Simulation summary

| formula | space group | system | method | computed E_gap [eV] |
|---|---|---|---|---|
| CuAlSSe | I-42d | random alloy | HSE06 | 2.67 |
| MgVCrO4 | I41/a | random mixed crystal | HSE06 | 2.91 |